Within LDA, layered lithium niobite (under biaxial strain of +2% in the (10-10) plane) is found to have a strain energy E_s of 8.074 meV/atom and an average in-plane stress (tensile positive) of 7.034 GPa.
Ga3BP4 (space group R3m) (+1% uniaxial strain along [0001]) was studied in GFN1-xTB (tight binding), where its strain energy E_s equals 0.940 meV/atom and its uniaxial normal stress (compression negative) equals 1.516 GPa.
cubic perovskite potassium tantalate (sheared by +3.6% between the [110] and [001] axes) was studied in AM05, where its strain energy E_s equals 5.273 meV/atom and its τ_shear equals 3.758 GPa.
Within GFN1-xTB (tight binding), cubic diamond (carbon) ([111] axis strained uniaxially by -2.4%) is found to have a strain energy E_s of 13.50 meV/atom and a uniaxial normal stress (compression negative) of -32.83 GPa.
Within r²SCAN+D4, CaO (calcium oxide) (space group P63/mmc) (under biaxial strain of +1.5% in the (0001) plane, other dimensions fixed) is found to have a strain energy E_s of 5.368 meV/atom and an average in-plane stress (tensile positive) of 4.078 GPa.
YTeH (space group P-6m2) (-3.6% uniaxial strain along [0001]) was studied in r²SCAN+rVV10, where its strain energy E_s equals 11.42 meV/atom and its uniaxial normal stress (compression negative) equals -5.187 GPa.
Cs2CaI4 (space group I4/mmm) (under biaxial strain of -0.8% in the (001) plane) was studied in GGA-PBEsol, where its strain energy E_s equals 0.582 meV/atom and its average in-plane stress (tensile positive) equals -0.243 GPa.
Ba2TcH7 (space group Cm) (sheared by +2.25% between the [001] and [010] axes) was studied in PET-OMat-S+D3(BJ) (machine-learned potential), where its strain energy E_s equals 0.410 meV/atom and its τ_shear equals 0.143 GPa.